4H-silicon carbide (P6_3mc), pair made of antisite C on the Si sublattice and a vanadium atom occupying a Si lattice site, 4H polytype, charge -1, spin 1, on the quasi-cubic site of Si and the quasi-cubic site of Si, about C1 symmetry, nucleus: V with 4 C at 2.01 to 2.05 Å, part of the defect and with the most spin
functional: HSE06
remark: not checked against measurements
⁵¹V nuclear quadrupole coupling constant (NQCC): -2.48 MHz
ηQ: 0.88